one Pd atom on free-standing monolayer h-BN with a single N vacancy by HSE06+rVV10 on r2SCAN+rVV10 geometries (remark: not checked against measurements) => Eb(top→bottom) through the sheet, referenced to the landing site 3.91 eV, permeation barrier through the sheet from the lower side, relative to the adsorption site where the atom lands 3.91 eV
bare Co(0001) slab, C atom (in C5MoO5; bonded to O and Mo, and to Co of the surface) of reacted Mo(CO)6 (split into C5MoO5 (on Co) and CO (on Co)), adsorbed at a surface density of 1.19 × 10¹⁴ per cm² by RPBE ΔSCF on r2SCAN+rVV10 geometries (remark: its lab check passed, but had no case like this; other products may be lower) => C 1s XPS peak position on a Fermi-referenced binding-energy scale calibrated with one measured line 285.48 eV
splitting of adsorbed SiIN(C(CH3)(NCH3))(CH3) into surface-bound SiI and N,N'-dimethylacetamidinate fragments on the NiSi2(111) face terminated by silicon, Me-amd: N,N'-dimethylacetamidinate by harmonic transition-state theory on rev-vdW-DF2 (remark: this method missed its lab check on barriers; a lower path, on which other bonds change too, may exist) => log10 of the forward rate coefficient in s⁻¹ at 200 °C 4.2, log10 of the forward rate coefficient in s⁻¹ at 300 °C 5.7, log10 of the forward rate coefficient in s⁻¹ at 400 °C 6.9, log10 of the reverse rate constant in s⁻¹ at 300 °C, per site at unit coverages 5.2
single Ga atom on freestanding pristine hexagonal bilayer SiO2 by r2SCAN+rVV10 (remark: not checked against measurements) => Eb for penetration through the sheet, from the landing site 0.75 eV
missing O atom near the interface of amorphous Al2O3 with amorphous InGaZn4O7, 5.2 Å into the amorphous Al2O3 from interface 1, total charge +2, reaction: H in the O vacancy + H on a nearby anion → the vacancy + H2 by HISS (remark: one path at one site in one model; an end point may not be fully relaxed; may include a change elsewhere in the stack; more than one step, with one saddle converged; the reactants have a lower arrangement; not checked against measurements) => activation barrier in the forward direction 0.00 eV
Si(111), with one Cl on each top Si atom, recoil ejection of SiCl from the surface, kick along the outward normal to the group SiCl as a whole, which has 3 Si-Si bonds to the surface and whose Si lies 2.06 Å below the highest atom, 1.15 nm² cell at 0 K, one trajectory after a recoil of 8.435 eV by r2SCAN molecular dynamics => sphere-integrated magnetic moment on the SiCl fragment after 10.17 fs 0.00 μB, sphere-integrated magnetic moment on the SiCl fragment after 21.46 fs 0.00 μB, sphere-integrated magnetic moment on the SiCl fragment after 36.68 fs 0.00 μB, sphere-integrated magnetic moment on the SiCl fragment after 53.64 fs 0.15 μB, sphere-integrated magnetic moment on the SiCl fragment after 78.43 fs 0.10 μB, sphere-integrated magnetic moment on the SiCl fragment after 106.38 fs 0.12 μB
methylated amorphous SiO2 with 2.8 Si-CH3/nm² and 1.4 OH/nm² (model of SiOCH), reaction C-H* + RuO4 → C-(RuO4·H)*, supercell area of 1.45 nm² by HSE06-D3(BJ)//r2SCAN+rVV10 (remark: r2SCAN+rVV10 missed its lab check on barriers; a lower, reacted state exists; one patch of a glass that a learned potential made; the slab may have a lower form) => energy barrier with respect to the adsorbed state 1.30 eV
trinickel silicide in #221, interstitial fluorine (F_{i}) diffusion, F2 pressure of 1 bar, dilute limit assumed, compound phases excluded by PBEsol + harmonic transition-state theory on rescaled r2SCAN geometries and vibrations (remark: not checked against measurements) => base-10 logarithm of the permeability in atoms per meter per second at 100 °C -20.9, base-10 logarithm of the permeability in atoms per meter per second at 400 °C -3.3, base-10 logarithm of the permeability in atoms per meter per second at 800 °C 5.0
Hf0.5Zr0.5O2 + 9.38 at.% Cd (cation basis), orthorhombic Pbca, antipolar, with 4.69% of O sites empty to balance the dopant charge, σ = 0, single SQS configuration, Zr15Hf14Cd3O61 by r2SCAN+rVV10 (remark: not checked against measurements) => computed bandgap (counting any defect levels) 3.6 eV
amorphous form of InGaZnO4, O atom (neighbours Ga at 1.96 Å (which has 4 O), Ga at 2.00 Å (4 O), Ga at 2.02 Å (5 O), In at 2.17 Å (5 O); 2.41 Å from the defect) at an O vacancy (charge +2; the missing O was bonded to 1 In, 2 Ga and 1 Zn; nearest metals In at 2.3 Å, Zn at 2.3 Å, Ga at 2.4 Å, Ga at 2.7 Å and Ga at 2.9 Å) by r2SCAN with half a core hole (remark: such values missed their lab check; a learned potential made the glass; includes a lasting rearrangement of the glass) => O K-edge onset energy relative to that of the same atom in the defect-free cell -0.18 eV, O K-edge XAS centroid shift vs. the same atom in the defect-free structure -0.43 eV
layered hexagonal AlN co-doped with 8.33 cat% Mg and 8.33 cat% Ti, held flat, epitaxially strained to the (0001) plane of the wurtzite phase at -3% biaxial strain, single Al40Mg4Ti4N48 SQS by r2SCAN+rVV10 (remark: not checked against measurements) => relative energy with respect to the wurtzite film 567.0 meV per formula unit
gaseous Mo(C2H4)(CO)3⁻, doublet, anion of: tricarbonyl(ethylene)molybdenum by ωB97X-D3(BJ) => lowest Hirshfeld spin population among the carbonyl ligands -0.02, maximum Hirshfeld spin on an individual carbonyl ligand 0.30
CHNCH adsorbed on Si-terminated CoSi2(111) by rev-vdW-DF2 (remark: this method missed its lab check) => ΔEf (vs. CH4(g), NH3(g), H2(g)) 3.39 eV
hydrogenated amorphous silicon carbonitride (SiCN:H) with 39% H (modelled as Si36N22C28H54), reaction Si-N + H2O → Si-OH + H-N of one molecule with one Si-N bond, mean over 3 typical bonds by r2SCAN+rVV10 (remark: this method missed its lab check on reaction energies; the glass is a bond-switching model; at some sites the attacked bond doesn't fully break) => ΔE_rxn (vs. free molecule + empty glass, negative = favourable) 0.56 eV
third transition state in the aqueous cleavage of the Si-N bond of Si(NH2)3-NHSi(CH3)3 (a cluster model of SiCN) by water (helped by H3PO4), 3 further explicit waters, etchant at 1 mol/L, associative path; at this point: H transfer by B3LYP-D4/C-PCM => length of the Si–N bond to the leaving group 1.716 angstrom, unsigned wavenumber of the imaginary mode 787 cm-1
cubic indium oxide, oxygen self-interstitial (O_{i}), net spin moment: 0 μB for charge +2, 1 μB for charge +1, metastable defect configuration for charge +2 by r²SCAN (remark: one charge would lose its carrier to a band; this method missed its lab check) => trap level Et − Ev (2+/1+) -0.30 eV, trap depth Ec − Et (2+/1+) 1.97 eV
Mn–Tc pair (neutral atoms, isolated), state: lowest found, energy reference: free atoms by scalar-relativistic Hartree-Fock (remark: not checked against measurements) => potential energy of interaction with the atoms 1.2 Å apart 42.51 eV, potential energy of interaction with the atoms 1.3 Å apart 28.37 eV, potential energy of interaction with the atoms 1.4 Å apart 20.29 eV, potential energy of interaction with the atoms 1.5 Å apart 15.25 eV, potential energy of interaction with the atoms 1.6 Å apart 11.54 eV, potential energy of interaction with the atoms 1.8 Å apart 6.429 eV
Ruddlesden-Popper phase Sr4Ti3O10, (001) film clamped to the lattice of SrRuO3, space group Cmc21, the ideal Ruddlesden-Popper cell's axes a ≤ b, single domain at 0 K and fixed strain by PBEsol (remark: the same calculation in r2SCAN+rVV10 missed its lab check; functionals disagree on whether it's polar; the cell is polar, so this may be a frozen ferroelectric's response; its symmetry isn't settled) => lower bound on the mean static permittivity 940, through-thickness static relative permittivity 38.4, lower bound on the static permittivity along a 1400, lower bound on the static permittivity along b 1400, static relative permittivity along the c axis 38.4
two H sitting in one O vacancy of amorphous In-Ga-Zn oxide having In:Ga:Zn = 5:1:6, EF = EC, with ½O2 and ½H2 as reference states by HSE06 (relaxed in HSE06) (remark: a learned potential made the glass; not checked against measurements; some of its traps are shallow in r2SCAN, and may ionise in a larger cell) => site-to-site variation (standard deviation) of ΔHf for the defect with charge 0 0.32 eV
amorphous In-Ga-Zn-O (In:Ga:Zn = 2:3:1), O atom (bonded to 1 In, 1 Ga and 1 Zn; 3.83 Å from the defect) at an O vacancy holding one H (charge -1; as H on metal; the missing O was bonded to 2 In, 1 Ga and 1 Zn; nearest metals In at 1.5 Å, In at 1.8 Å, In at 2.6 Å, In at 2.8 Å and Ga at 3.4 Å) by LAK on r2SCAN geometries (remark: such values missed their lab check; a learned potential made the glass; metals trap two of the electrons, and in HSE06 such forms are almost never as stable as charge +1) => ¹⁷O quadrupole coupling constant (C_Q) -4.48 MHz
a-HfO2 (6.7 OH/nm²), reaction O-[C6H11]* + Hf(NMe2)4 → O-Hf(NMe2)3* + [C6H11]NMe2 (Hf(NMe2)4 = tetrakis(dimethylamido)hafnium) at a full inhibitor layer of 3-hexyne (bound by hexyne + H* → C6H11*; 2.5 per nm²), less one molecule per cell,, supercell area of 1.19 nm² by r2SCAN+rVV10 (remark: not checked against measurements; one patch of a glass that a learned potential made; the separated products may be too high) => reaction energy including product desorption, relative to the separated reactants -1.07 eV
the gas-phase reaction MoBr5 + SiH4 → MoHBr4 + SiH3Br by CCSD(T)//PBE0-D3(BJ) (remark: not checked against measurements) => heat of reaction at 298 K (ΔH, negative if exothermic) -22.3 kJ/mol
initially clean Cu(111) surface with H at a coverage of 13.7 × 10¹⁴ cm⁻², recoil ejection of Cu from the surface, kick along the outward normal to the Cu atom, which has 9 Cu-Cu and 3 Cu-H bonds to the surface and lies 0.79 Å below the highest atom, 0.66 nm² cell at 0 K by r2SCAN molecular dynamics (remark: this method missed its lab check on differences between elements' cohesive energies; it passes close to another atom) => recoil energy threshold 5.50 eV, ratio of threshold recoil energy to frozen-atom removal energy 1.05
AlH3(ads) on Ir(111) by detailed balance with unit sticking on r2SCAN+rVV10//rev-vdW-DF2 (remark: the same calculation in rev-vdW-DF2 missed its lab check on binding energies; a bond is so stretched that an adsorbate may be little more than its pieces) => log10(kd/s⁻¹) for desorption at 200 °C -34.4, log10(kd/s⁻¹) for desorption at 300 °C -25.6, log10(kd/s⁻¹) for desorption at 400 °C -19.4
perovskite SrTiO3 with 1 Ti replaced by Zr in a supercell of 4 formula units, (111)-oriented film under +2% biaxial strain, space group P1, pseudocubic axes with a ≤ b ≤ c by r2SCAN+rVV10 (remark: not checked against measurements; for one orientation of the dopants; omits the quantum motion that keeps real SrTiO3 non-polar; includes local shifts around the defects) => mean Ti polar displacement ⟨ua⟩ 0.073 angstrom, mean Ti polar displacement along the b axis 0.071 angstrom, mean polar displacement Δ_Ti along c 0.098 angstrom
NaCl-type Al0.75Sc0.25N with 2.08% Ca and 2.08% Hf substitution on the cation sublattice, σ = 0, single SQS configuration, Al34Sc12HfCaN48 by r2SCAN+rVV10 => ECN(Al) 5.8, mean interatomic distance from Al to its bonded neighbors 2.066 angstrom, ECN(Sc) 5.9, mean interatomic distance from Sc to its bonded neighbors 2.160 angstrom, ECN(Ca) 5.9, mean interatomic distance from Ca to its bonded neighbors 2.230 angstrom
C6H6(ads) on Mo(111) by optB88-vdW//rev-vdW-DF2 (remark: the same calculation in rev-vdW-DF2 missed its lab check on binding energies) => Gibbs adsorption energy within the harmonic approximation at 200 °C and 10 Pa -0.65 eV, Gibbs adsorption energy within the harmonic approximation at 300 °C and 10 Pa -0.40 eV, Gibbs adsorption energy within the harmonic approximation at 400 °C and 10 Pa -0.15 eV
surface reaction Ru(CH2C(CH)CH2)(CO)3(ads) → Ru(CO)3(ads) + CH2C(CH)CH2(ads) on Al-terminated RuAl(100) by r2SCAN+rVV10//rev-vdW-DF2 (remark: this method puts whole depositions too far uphill) => ΔE_rxn (species adsorbed separately) -0.66 eV
β-Si3N4(0001) with mixed OH/NH termination (6.0 and 6.0 groups per nm², respectively), reaction O-H* + Ru(acac)2(CO)2 → O-Ru(acac)(CO)2* + Hacac (Ru(acac)2(CO)2 = bis(acetylacetonato)dicarbonylruthenium), 10 Pa gas pressure, 1.50 nm² cell by transition-state theory on ωB97M-V//r2SCAN+rVV10 (remark: not checked against measurements; the slab has a lower form) => Arrhenius activation energy for product desorption into the gas phase at 250 °C 1.05 eV, log10 k in s⁻¹ for the product desorption step at 250 °C 9.3
perovskite (SrTiO3)_8 containing 4 Sr-site Y and 4 Ti-site Al, single quasirandom supercell with P1 symmetry at zero stress, pseudocubic axes a, b, c from shortest to longest by LDA (remark: the same calculation in r2SCAN+rVV10 missed its lab check; the cell is polar, so this may be a frozen ferroelectric's response; omits the quantum motion that keeps real SrTiO3 non-polar) => a-axis soft-mode frequency 147 cm-1, frequency of the soft mode polarized along b 212 cm-1, soft-mode frequency along the c axis 75 cm-1, fraction of the a-axis ionic permittivity due to the soft mode 0.24, soft-mode fraction of the ionic dielectric constant along b 0.11, relative weight of the soft mode in the phonon part of the permittivity (E ∥ c) 0.20
thiophene adsorbed on bare anatase TiO2(101), 0.86 intact molecules per nm² by ωB97M-V//r2SCAN+rVV10 (remark: not checked against measurements) => adsorption energy (negative if bound) -0.72 eV
GaAs (F-43m) with Ge replacing 3.12% of the Ga atoms (6.9×10²⁰ cm⁻³), neutral dopants in a periodic supercell, undoped r2SCAN lattice parameters, without SOC by LAK on r2SCAN geometries (remark: not checked against measurements; the conduction band edge is ill-defined) => ΔE of the lowest split CBM level (doped minus undoped) -0.284 eV, spectral weight of the lowest level formed by splitting of the conduction band edge Ec 48 %, ΔEC on doping, 2nd-lowest sublevel of the split edge 0.073 eV, spectral weight of the first excited sublevel of the split conduction band minimum (CBM) 49 %